DFT-HSE06 predicts that NbSbO5 (C2, #5) has a total magnetic moment per atom of 0.00 Bohr magnetons per atom.

DFT-HSE06 predicts that KNa3Ca2Si2S8 (P2, #3) has a calculated minimum direct energy gap of 4.18 eV, a density of 2.27 g/cm^3 and a signed distance to the hull of all other phases (positive above) of 26 meV per atom.

DFT-r2SCAN gives SrCaPt2Cd (Pnma) a K0 of 65 GPa.

Meep, on r²SCAN with the gap of HSE06 predicts that Na2YScS4 (R-3m, #166) has a wire-grid ER (193 nm) of 45.1 dB and a WGP transmittance T at λ = 193 nm of 28 %.

DFT-r2SCAN predicts that GeSe (P2_13, #198) has a density of 5.03 g/cm^3, a signed distance to the hull of all other phases (positive above) of 57 meV per atom and a crystal binding energy relative to isolated atoms of 3.38 eV per atom. In experiments on GeSe (Pnma), the cohesive energy is 642 kJ/mol (heats of formation). In experiments on GeSe (orthorhombic, Pnma), the density is 5.6 g/cm³ (298 K).

DFT-r2SCAN predicts that a (20-1)-oriented surface of ZrO (C2/m, #12) has a surface energy γ of 1.30 J/m^2.

DFT-HSE06 predicts that CuFe2InSe4 (I-42m, #121) has a calculated minimum direct energy gap of 2.08 eV.

r²SCAN+rVV10 gives CuCdMnPtO6 (Pmmm, #47) a V/N of 10.7 Å3/atom.